When the (001) surface of VIr2Al8 in Immm (11.1 Å film) is calculated with HSE06 hybrid DFT, the computed E_gap is 0.00 eV. When HfFe2Ge in Fm-3m is calculated with DFT (PBEsol) (remark: doubtful: the gap is so narrow that the bands may be crossed or inverted), the computed E_gap is 0.07 eV.